According to HSE06, C on Si's site next to interstitial C in 4H-SiC (space group P63mc) (4H polytype, charge -1, spin 1/2, on the quasi-cubic site of Si, about Cs symmetry, nucleus: C with 1 C at 1.51 Å and 3 Si at 1.83 to 1.94 Å, 1.51 Å from the atom with the most spin) has a smallest-magnitude principal value of the ¹³C hyperfine tensor of -17.3 MHz, a ¹³C hyperfine principal value A$_2$ (intermediate in magnitude) of -24.5 MHz, a largest-magnitude principal value of the ¹³C hyperfine tensor of -26.2 MHz and a core-polarization correction to the ¹³C Fermi-contact hyperfine coupling of 0.32 MHz.